Computed values

When Al2Ge2O8Sr (C2/c, #15) is calculated with r2SCAN shifted to the HSE06 gap, the static refractive index n(0) is 1.61, the optical permittivity ε_opt is 2.58, the refractive index at 589 nm is 1.62, the Δn(λ → ∞) is 0.026, the double refraction for 589 nm light is 0.027 and the Vd is 59.
We ran r2SCAN+rVV10 shifted to the HSE06 gap on AgBr6K (P-1, #2) and found that its static refractive index n(0) is 2.27, its optical permittivity ε_opt is 5.15, its refractive index at 589 nm is 2.75, its Δn(λ → ∞) is 1.355, its double refraction for 589 nm light is 2.234 and its direct optical absorption onset E_onset at 1 μm⁻¹ is 2.10 eV.
When YSF (Pnma) is calculated with r2SCAN shifted to the HSE06 gap, the static refractive index n(0) is 2.04, the optical permittivity ε_opt is 4.17, the refractive index at 589 nm is 2.11, the Δn(λ → ∞) is 0.337, the double refraction for 589 nm light is 0.401 and the Vd is 20.
We ran r2SCAN shifted to the HSE06 gap on Al4Ba6La2O15 (P2/c, #13) and found that its static refractive index n(0) is 1.84, its optical permittivity ε_opt is 3.39, its refractive index at 589 nm is 1.87, its Δn(λ → ∞) is 0.019, its double refraction for 589 nm light is 0.020 and its Vd is 43.